Simulation summary

1. LaAgCu2F8 (I-4): r2SCAN meta-GGA (remark: has imaginary modes) most negative phonon frequency -24 1/cm, maximum phonon frequency 543 1/cm, zone-center wavenumber νLO of the highest longitudinal mode 542 1/cm
2. As2BaZn2 (Fddd): r²SCAN+rVV10 maximum phonon frequency 238 1/cm, first moment of the normalized phonon density of states 130 1/cm, Debye characteristic temperature from the first moment of the phonon spectrum 249 K, largest phonon band gap 0 1/cm, vibrational zero-point energy 24.1 meV atom⁻¹, specific heat at constant volume at 298 K 0.287 J g⁻¹ K⁻¹
3. Na2O3Zn2 (P21/c): r²SCAN + SOC intrinsic σ/τ at 900 K 0.00036 ×10¹⁸ per Ω m s
4. In6MoO12 (R-3), holes: r²SCAN + SOC (remark: The holes are so heavy that they may hop rather than move in bands, which the calculation assumes) S at carrier concentration 1e+18 cm⁻³ and T = 600 K 843 μV K⁻¹, S at carrier concentration 1e+19 cm⁻³ and T = 600 K 645 μV K⁻¹, S at carrier concentration 1e+20 cm⁻³ and T = 600 K 447 μV K⁻¹, S at carrier concentration 1e+21 cm⁻³ and T = 600 K 252 μV K⁻¹
5. AuCsPS2Se (C2/m), at T = 600 K: r²SCAN+rVV10 median phonon MFP for thermal transport 9.1 nm, median heat-carrier speed 1.5 km s⁻¹, median relaxation time of heat-carrying phonons 5.3 ps
6. ZnV3O7 (P-1), at 300 K: r²SCAN+U ω at 50% κph accumulation 52 1/cm, ω at 90% κph accumulation 220 1/cm
7. BaMg2Se3 (Immm), hole-type charge carriers: HSE06 + SOC S at carrier concentration 1e+18 cm⁻³ and T = 300 K 400 μV K⁻¹, S at carrier concentration 1e+19 cm⁻³ and T = 300 K 211 μV K⁻¹, S at carrier concentration 1e+20 cm⁻³ and T = 300 K 72 μV K⁻¹, S at carrier concentration 1e+21 cm⁻³ and T = 300 K 74 μV K⁻¹
8. ordered Ga0.75Al0.25N (Cm): r2SCAN meta-GGA (remark: signs depend on the cell's orientation) piezoelectric strain constant d31 2.0 pC/N, piezoelectric strain constant d32 -0.8 pC/N, piezoelectric strain constant d33 -1.2 pC/N, piezoelectric strain constant d35 0.1 pC/N
9. ordered Mg0.5Hg0.5Se (Pmn21): HSE06 + SOC undoped a-axis Seebeck coefficient at 900 K -207 μV K⁻¹, intrinsic Sbb(900 K) -759 μV K⁻¹, intrinsic Scc(900 K) -557 μV K⁻¹
10. Al2Ga2GeO8 (C2/m), at T = 300 K: r2SCAN meta-GGA ω at 50% κph accumulation (100 nm grains) 139 1/cm, ω at 90% κph accumulation (100 nm grains) 302 1/cm
11. molybdenum sulfide selenide (P-3m1), at T = 300 K: r²SCAN+rVV10 median speed of the phonons responsible for heat conduction along the hardest heat-flow direction 1.6 km s⁻¹, median heat-carrier lifetime in the least thermally conductive direction 110 ps
12. Ag2AsO6V (P-1): HSE06 hybrid DFT optical permittivity ε_opt 4.17, real part of the refractive index 2.04, Δn 0.151, reflectivity below the band gap 0.118, electronic polarisability 16.0 Å³ per formula unit
13. H-type lanthanum disilicate: r2SCAN meta-GGA frequency of the strongest IR mode 938 1/cm, intensity of the strongest IR band 739 km/mol, total IR intensity 8728 km/mol, highest infrared-active longitudinal optical mode frequency 1054 1/cm
14. aspartic acid (P21): r²SCAN+rVV10 averaged C self-IFC 849 N/m, averaged H self-IFC 230 N/m, averaged O self-IFC 448 N/m, averaged N self-IFC 952 N/m
15. AuGeSc (P63mc), hole-type charge carriers: HSE06 + SOC max. power factor/τ (T = 300 K) 1.2 ×10¹⁰ W/(m K² s), max. power factor/τ (T = 600 K) 3.7 ×10¹⁰ W/(m K² s), max. power factor/τ (T = 900 K) 9.8 ×10¹⁰ W/(m K² s)
16. S2TeY2 (Immm): r²SCAN and r²SCAN+rVV10 optical permittivity ε_opt 6.15, ionic dielectric constant ε_ion 7.09, real part of the refractive index 2.48, Δn 0.302, reflectivity below the band gap 0.181, electronic polarisability 22.5 Å³ per formula unit
17. GaInO6Zn3 (R3m), at T = 300 K: r2SCAN meta-GGA ω at 50% κph accumulation 65 1/cm, ω at 90% κph accumulation 163 1/cm
18. CuMgO4Rh (Imma), at T = 300 K: r2SCAN meta-GGA ω at 50% κph accumulation 65 1/cm, ω at 90% κph accumulation 173 1/cm
19. FNaO4PY (C2/m), hole-type charge carriers: r²SCAN + SOC (remark: The holes are so heavy that they may hop rather than move in bands, which the calculation assumes) S at carrier concentration 1e+18 cm⁻³ and T = 300 K 783 μV K⁻¹, S at carrier concentration 1e+19 cm⁻³ and T = 300 K 585 μV K⁻¹, S at carrier concentration 1e+20 cm⁻³ and T = 300 K 387 μV K⁻¹, S at carrier concentration 1e+21 cm⁻³ and T = 300 K 196 μV K⁻¹
20. PtSeSn (Pca21): r²SCAN + SOC (remark: The undoped crystal's own electrons and holes change the coefficient by 10 μV/K or more up to 10¹⁹ per cm³ at 600 K and up to 10²⁰ at 900 K, and the second set's often at heavier doping and lower temperature too. Those values, of which some even have their sign reversed, hang on the gap, and on giving electrons and holes the same relaxation time. r2SCAN usually makes a gap too narrow. HSE06 gives these bands a gap of 0.67 eV) ni at room temperature 2e+15 cm⁻³, ni at 600 K 7e+17 cm⁻³, ni at 900 K 7.6e+18 cm⁻³
21. K3NaO8W2 (C2/c): r2SCAN meta-GGA K root mean square displacement (1D RMSD) at 0 K 0.066 Å, Na root mean square displacement (1D RMSD) at 0 K 0.066 Å, W root mean square displacement (1D RMSD) at 0 K 0.036 Å, O root mean square displacement (1D RMSD) at 0 K 0.075 Å
22. BiO3Y (Pnma), at T = 300 K: r2SCAN meta-GGA third-order anharmonic force in classically sampled thermal configurations as a percent of the harmonic force 17, four-phonon scattering as a percentage of all scattering of heat-carrying phonons 9, percentage contribution of tunneling to thermal conductivity 7
23. AuScTe2 (P-421m): r²SCAN+rVV10 and r²SCAN (remark: signs depend on the cell's orientation) piezoelectric strain constant d14 -21.8 pC/N, piezoelectric strain constant d36 -17.8 pC/N
24. C49 titanium disilicide, at T = 300 K: r2SCAN meta-GGA (remark: metallic, and in good metals electrons carry most of the heat; the lattice part leaves out scattering by electrons, so may be too high) carrier thermal conductivity at room temperature according to the Wiedemann–Franz law 43 W/(m K), lattice thermal conductivity κL in the a direction 44 W/(m K), lattice thermal conductivity κl in the b direction 19 W/(m K), lattice part of the thermal conductivity along c 52 W/(m K); vs experimental value: TiSi2 (Fddd): thermal conductivity = 46 W/(m K) (298 K); TiSi2 (orthorhombic, Fddd): thermal conductivity = 0.46 W/(cm K)